bare InP(110), In atom (in C2H6In; bonded to 2 C, and to 2 P of the surface) of the adsorbed product of the step InMe3 → InMe2* + Me*, coverage 0.68 per nm² by r2SCAN ΔSCF on r2SCAN+rVV10 geometries (remark: its lab check passed, but had no case like this; its calibration, in a metal, may not carry over; the product may have lower forms) => In 3d5/2 BE (vs. E_vac of the adsorbate-free surface, one-point calibration to experiment) 449.36 eV
Si (#227), lead on the silicon site at the undissociated 60° dislocation, Burgers vector 1/2⟨110⟩, line along ⟨110⟩, glide plane (111), core structure: glide set, with a 5/7 ring and its core atoms paired along the line, one defect per 15.4 Å of line by HSE06 on r2SCAN geometries (remark: not checked against measurements) => stable q (core site, E_F − E_V = E_g/2) 0.00 e, lowest-formation-energy charge state in the bulk crystal, E_F at midgap 0.00 e